{"compound": "Rb2ReClF5", "space_group": "I4mm, tetragonal", "method": "r2SCAN shifted to the HSE06 gap", "long-wavelength refractive index": 1.55, "clamped-ion dielectric permittivity ε(∞)": 2.40, "index of refraction at 589 nm": 1.56, "long-wavelength refractive-index anisotropy": 0.062, "Δn(589 nm)": 0.068, "reciprocal dispersive power": 56}
{"compound": "SrCaMnO4", "space_group": "I4mm, tetragonal", "method": "r2SCAN+U shifted to the HSE06 gap", "long-wavelength refractive index": 2.20, "clamped-ion dielectric permittivity ε(∞)": 4.86, "index of refraction at 589 nm": 2.34, "long-wavelength refractive-index anisotropy": 0.017, "Δn(589 nm)": 0.023, "direct absorption onset at α = 1 μm⁻¹ [eV]": 2.67}
{"compound": "Rb2LiAl3H12", "space_group": "R-3m", "method": "r2SCAN shifted to the HSE06 gap", "long-wavelength refractive index": 1.83, "clamped-ion dielectric permittivity ε(∞)": 3.35, "index of refraction at 589 nm": 1.88, "long-wavelength refractive-index anisotropy": 0.046, "Δn(589 nm)": 0.051, "reciprocal dispersive power": 25}
{"compound": "Fr2RbYbF6", "space_group": "Fm-3m, cubic", "method": "r2SCAN shifted to the HSE06 gap", "long-wavelength refractive index": 1.42, "clamped-ion dielectric permittivity ε(∞)": 2.03, "index of refraction at 589 nm": 1.43, "reciprocal dispersive power": 150, "direct absorption onset at α = 1 μm⁻¹ [eV]": 9.09, "theoretical absorption onset relative to the band gap [eV]": 2.31}
{"compound": "CaB2S4", "space_group": "R-3, rhombohedral", "method": "r2SCAN shifted to the HSE06 gap", "long-wavelength refractive index": 2.17, "clamped-ion dielectric permittivity ε(∞)": 4.72, "index of refraction at 589 nm": 2.27, "long-wavelength refractive-index anisotropy": 0.381, "Δn(589 nm)": 0.444, "reciprocal dispersive power": 15}
{"compound": "Li7N2I", "space_group": "R3m, rhombohedral", "method": "r2SCAN shifted to the HSE06 gap", "long-wavelength refractive index": 2.09, "clamped-ion dielectric permittivity ε(∞)": 4.36, "index of refraction at 589 nm": 2.21, "long-wavelength refractive-index anisotropy": 0.028, "Δn(589 nm)": 0.033, "reciprocal dispersive power": 11}
{"compound": "Cs6H3ClF2", "space_group": "C2/m, monoclinic", "method": "r2SCAN+rVV10 shifted to the HSE06 gap", "long-wavelength refractive index": 1.63, "clamped-ion dielectric permittivity ε(∞)": 2.65, "index of refraction at 589 nm": 1.66, "long-wavelength refractive-index anisotropy": 0.005, "Δn(589 nm)": 0.006, "reciprocal dispersive power": 28}
{"compound": "C17H15ClCuN2O2", "space_group": "P-1", "method": "r2SCAN+rVV10 shifted to the HSE06 gap", "long-wavelength refractive index": 1.85, "clamped-ion dielectric permittivity ε(∞)": 3.42, "index of refraction at 589 nm": 1.92, "long-wavelength refractive-index anisotropy": 0.482, "Δn(589 nm)": 0.555, "reciprocal dispersive power": 16}
{"compound": "AgSiF5", "space_group": "C2/c, monoclinic", "method": "r2SCAN shifted to the HSE06 gap", "long-wavelength refractive index": 1.43, "clamped-ion dielectric permittivity ε(∞)": 2.04, "index of refraction at 589 nm": 1.43, "long-wavelength refractive-index anisotropy": 0.008, "Δn(589 nm)": 0.008, "reciprocal dispersive power": 97}
{"compound": "BaSrHfZrO6", "space_group": "P2_1, monoclinic", "method": "r2SCAN shifted to the HSE06 gap", "long-wavelength refractive index": 2.00, "clamped-ion dielectric permittivity ε(∞)": 4.00, "index of refraction at 589 nm": 2.04, "long-wavelength refractive-index anisotropy": 0.011, "Δn(589 nm)": 0.012, "reciprocal dispersive power": 40}
{"compound": "LiGaSiO4", "space_group": "Pna2_1, orthorhombic", "method": "r2SCAN shifted to the HSE06 gap", "long-wavelength refractive index": 1.60, "clamped-ion dielectric permittivity ε(∞)": 2.56, "index of refraction at 589 nm": 1.61, "long-wavelength refractive-index anisotropy": 0.002, "Δn(589 nm)": 0.002, "reciprocal dispersive power": 67}
{"compound": "monazite-type NdAsO4", "method": "r2SCAN shifted to the HSE06 gap", "long-wavelength refractive index": 1.85, "clamped-ion dielectric permittivity ε(∞)": 3.42, "index of refraction at 589 nm": 1.87, "long-wavelength refractive-index anisotropy": 0.061, "Δn(589 nm)": 0.064, "reciprocal dispersive power": 53}
{"compound": "SrCaZnSbAs", "space_group": "Cmc2_1, orthorhombic", "method": "r2SCAN+rVV10 shifted to the HSE06 gap", "long-wavelength refractive index": 3.05, "clamped-ion dielectric permittivity ε(∞)": 9.28, "index of refraction at 589 nm": 3.86, "long-wavelength refractive-index anisotropy": 0.226, "Δn(589 nm)": 0.420, "direct absorption onset at α = 1 μm⁻¹ [eV]": 1.84}
{"compound": "berthierite (FeSb2S4)", "space_group": "Pnma, orthorhombic", "method": "r2SCAN shifted to the HSE06 gap", "long-wavelength refractive index": 3.10, "clamped-ion dielectric permittivity ε(∞)": 9.63, "index of refraction at 589 nm": 3.54, "long-wavelength refractive-index anisotropy": 0.322, "Δn(589 nm)": 0.383, "direct absorption onset at α = 1 μm⁻¹ [eV]": 1.85}
{"compound": "Rb2ThO3", "space_group": "C2/m, monoclinic", "method": "r2SCAN shifted to the HSE06 gap", "long-wavelength refractive index": 1.80, "clamped-ion dielectric permittivity ε(∞)": 3.24, "index of refraction at 589 nm": 1.83, "long-wavelength refractive-index anisotropy": 0.044, "Δn(589 nm)": 0.047, "reciprocal dispersive power": 40}
{"compound": "NaPb2IO6", "space_group": "Fm-3m, cubic", "method": "r2SCAN shifted to the HSE06 gap", "long-wavelength refractive index": 2.16, "clamped-ion dielectric permittivity ε(∞)": 4.66, "index of refraction at 589 nm": 2.22, "reciprocal dispersive power": 26, "direct absorption onset at α = 1 μm⁻¹ [eV]": 4.44, "theoretical absorption onset relative to the band gap [eV]": 0.17}
{"compound": "Rb3Sb2Br9", "space_group": "P-3m1", "method": "r2SCAN+rVV10 shifted to the HSE06 gap", "long-wavelength refractive index": 2.18, "clamped-ion dielectric permittivity ε(∞)": 4.76, "index of refraction at 589 nm": 2.46, "long-wavelength refractive-index anisotropy": 0.013, "Δn(589 nm)": 0.031, "direct absorption onset at α = 1 μm⁻¹ [eV]": 2.37}
{"compound": "Sr2ScBi2", "space_group": "Ibam, orthorhombic", "method": "r2SCAN+rVV10 shifted to the HSE06 gap", "long-wavelength refractive index": 3.23, "clamped-ion dielectric permittivity ε(∞)": 10.4, "index of refraction at 589 nm": 3.33, "long-wavelength refractive-index anisotropy": 0.275, "Δn(589 nm)": 0.155, "direct absorption onset at α = 1 μm⁻¹ [eV]": 0.84}
{"compound": "C12H8N4S", "space_group": "C2/c, monoclinic", "method": "r2SCAN+rVV10 shifted to the HSE06 gap", "long-wavelength refractive index": 1.96, "clamped-ion dielectric permittivity ε(∞)": 3.85, "index of refraction at 589 nm": 2.06, "long-wavelength refractive-index anisotropy": 0.650, "Δn(589 nm)": 0.802, "reciprocal dispersive power": 12}
{"compound": "SmLuS3", "space_group": "Cmcm, orthorhombic", "method": "r2SCAN shifted to the HSE06 gap", "long-wavelength refractive index": 2.56, "clamped-ion dielectric permittivity ε(∞)": 6.57, "index of refraction at 589 nm": 2.75, "long-wavelength refractive-index anisotropy": 0.091, "Δn(589 nm)": 0.125, "direct absorption onset at α = 1 μm⁻¹ [eV]": 2.59}
{"compound": "Sn2TeBr2", "space_group": "R-3m, rhombohedral", "method": "r2SCAN+rVV10 shifted to the HSE06 gap", "long-wavelength refractive index": 3.27, "clamped-ion dielectric permittivity ε(∞)": 10.7, "index of refraction at 589 nm": 4.30, "long-wavelength refractive-index anisotropy": 0.177, "Δn(589 nm)": 0.559, "direct absorption onset at α = 1 μm⁻¹ [eV]": 1.93}
{"compound": "Tm2Cu(SO4)2(TeO3)2", "space_group": "P-1, triclinic", "method": "r2SCAN shifted to the HSE06 gap", "long-wavelength refractive index": 1.78, "clamped-ion dielectric permittivity ε(∞)": 3.16, "index of refraction at 589 nm": 1.80, "long-wavelength refractive-index anisotropy": 0.086, "Δn(589 nm)": 0.095, "reciprocal dispersive power": 57}
{"compound": "C14H18O7", "space_group": "P2_1, monoclinic", "method": "r2SCAN+rVV10 shifted to the HSE06 gap", "long-wavelength refractive index": 1.63, "clamped-ion dielectric permittivity ε(∞)": 2.67, "index of refraction at 589 nm": 1.66, "long-wavelength refractive-index anisotropy": 0.114, "Δn(589 nm)": 0.125, "reciprocal dispersive power": 39}
{"compound": "Na2LiTaSe4", "space_group": "P-42m, tetragonal", "method": "r2SCAN+rVV10 shifted to the HSE06 gap", "long-wavelength refractive index": 1.86, "clamped-ion dielectric permittivity ε(∞)": 3.45, "index of refraction at 589 nm": 1.95, "long-wavelength refractive-index anisotropy": 0.032, "Δn(589 nm)": 0.043, "reciprocal dispersive power": 12}
{"compound": "EuFe4Cm3O12", "space_group": "Pm, monoclinic", "method": "r2SCAN+U shifted to the HSE06 gap", "long-wavelength refractive index": 2.26, "clamped-ion dielectric permittivity ε(∞)": 5.12, "index of refraction at 589 nm": 2.46, "long-wavelength refractive-index anisotropy": 0.040, "Δn(589 nm)": 0.061, "direct absorption onset at α = 1 μm⁻¹ [eV]": 2.41}
{"compound": "KSnVCl6", "space_group": "P312, trigonal", "method": "r2SCAN+U+rVV10 shifted to the HSE06 gap", "long-wavelength refractive index": 1.94, "clamped-ion dielectric permittivity ε(∞)": 3.77, "index of refraction at 589 nm": 1.37, "long-wavelength refractive-index anisotropy": 0.213, "Δn(589 nm)": 0.652, "direct absorption onset at α = 1 μm⁻¹ [eV]": 1.76}
{"compound": "MnRh2O4", "space_group": "Fd-3m, cubic", "method": "r2SCAN+U shifted to the HSE06 gap", "long-wavelength refractive index": 2.47, "clamped-ion dielectric permittivity ε(∞)": 6.10, "index of refraction at 589 nm": 2.63, "direct absorption onset at α = 1 μm⁻¹ [eV]": 2.76, "theoretical absorption onset relative to the band gap [eV]": 0.02, "direct absorption onset at α = 10 μm⁻¹ [eV]": 3.04}
{"compound": "SrFeOSe", "space_group": "Pnma, orthorhombic", "method": "r2SCAN shifted to the HSE06 gap", "long-wavelength refractive index": 2.19, "clamped-ion dielectric permittivity ε(∞)": 4.79, "index of refraction at 589 nm": 2.32, "long-wavelength refractive-index anisotropy": 0.160, "Δn(589 nm)": 0.227, "reciprocal dispersive power": 8.7}
{"compound": "Cu2S2O7", "space_group": "C2/c, monoclinic", "method": "r2SCAN shifted to the HSE06 gap", "long-wavelength refractive index": 1.71, "clamped-ion dielectric permittivity ε(∞)": 2.92, "index of refraction at 589 nm": 1.73, "long-wavelength refractive-index anisotropy": 0.017, "Δn(589 nm)": 0.023, "reciprocal dispersive power": 37}
{"compound": "BaMn(SO4)2", "space_group": "P321, trigonal", "method": "r2SCAN+U shifted to the HSE06 gap", "long-wavelength refractive index": 1.62, "clamped-ion dielectric permittivity ε(∞)": 2.64, "index of refraction at 589 nm": 1.64, "long-wavelength refractive-index anisotropy": 0.008, "Δn(589 nm)": 0.009, "reciprocal dispersive power": 73}
{"compound": "KPd2Se3", "space_group": "R-3m, rhombohedral", "method": "r2SCAN+rVV10 shifted to the HSE06 gap", "long-wavelength refractive index": 3.31, "clamped-ion dielectric permittivity ε(∞)": 11.0, "index of refraction at 589 nm": 3.61, "long-wavelength refractive-index anisotropy": 0.735, "Δn(589 nm)": 0.873, "direct absorption onset at α = 1 μm⁻¹ [eV]": 1.23}
{"compound": "CsMgScBr6", "space_group": "P312, trigonal", "method": "r2SCAN+rVV10 shifted to the HSE06 gap", "long-wavelength refractive index": 1.74, "clamped-ion dielectric permittivity ε(∞)": 3.03, "index of refraction at 589 nm": 1.78, "long-wavelength refractive-index anisotropy": 0.009, "Δn(589 nm)": 0.013, "reciprocal dispersive power": 27}